Simulation summary

DFT (r2SCAN) gives a (113̄)-oriented surface of double perovskite NaLa₂IrO₆ (O termination above 2 O, from the bulk band edges) an ionization potential (IP) of 4.48 eV.
DFT (r2SCAN) gives a (001)-oriented surface of KMgP in #129 (K termination above P, from the bulk band edges) an ionization potential (IP) of 1.99 eV.
r2SCAN with HSE06 band edges gives Co on Al's site in Al3BC3 in P63cm (site 6c at 0.35 0 0.89, in the growth that favours it most) a formation energy at the VBM for charge state +2 of 3.06 eV, a formation energy at the VBM for charge state +1 of 3.05 eV, a formation energy at the VBM for charge state 0 of 3.48 eV, a formation energy at the VBM for charge state -1 of 4.33 eV, a formation energy at the VBM for charge state -2 of 6.45 eV and a formation energy at the VBM for charge state -3 of 9.31 eV.
DFT (r2SCAN) predicts that a (112)-oriented surface of PbZrO₄ in #88 (2 O termination above O, from the bulk band edges) has an ionization potential (IP) of 7.35 eV.
r2SCAN+rVV10 predicts that a (011̄8)-oriented surface of Sn₃Se₄ in #166 (Sn termination above Se) has a half the trace of the surface stress tensor (tensile positive) of 0.2 N/m.
r2SCAN with HSE06 band edges gives O vacancy in Bi2ZnZrO6 in R3 (site 9b at 0.1 0.73 0.28) (remark: further charges may be stable) a charge-state transition level (2+/0) referenced to the VBM of 2.72 eV and a charge-state transition level (2+/0) under the CBM of 1.54 eV.
DFT (r2SCAN) gives a (210)-oriented surface of orthorhombic La₂TiO₅ (O termination above 2 O) a displacement of surface oxygen atoms away from the middle of the slab of 0.06 Å.
hybrid DFT (HSE06) gives a (101)-oriented surface of Ba(OH)Br in #62 (Br termination above H, from the bulk band edges) an electron affinity of 1.20 eV.
hybrid DFT (HSE06) predicts that LiTlO in #59 has a computed band gap of the monolayer of 1.07 eV.
r2SCAN+rVV10 with HSE06 band edges predicts that Vac(Sn) in Ag₂CdSnSe₃S in #8 has a zero-phonon line for electron capture in charge state +2 of 0.55 eV, an E_rel (e⁻ capture at q = +2) of 0.41 eV, a mean energy of the phonons coupled to electron capture by a center of charge +2 of 18 meV, a lower limit on the Huang–Rhys factor for electron capture by a center of charge +2 of 22.2 and a classical electron capture barrier ΔEb (initial charge +2) of 0.01 eV.
hybrid DFT (HSE06) gives a (101̄0)-oriented surface of BaAg₂MgV₂O₈ in #147 (O (out of AgVO₂) termination above AgVO (out of AgVO₂) and O, from the bulk band edges) an electron affinity of 3.40 eV.
DFT (r2SCAN) predicts that a (112)-oriented surface of La₂Ni₄GaSb₃ in #115 (NiSb termination above La₂Ni₂GaSb) has a displacement of surface antimony atoms away from the middle of the slab of 0.08 Å and a displacement of surface nickel atoms away from the middle of the slab of -0.44 Å.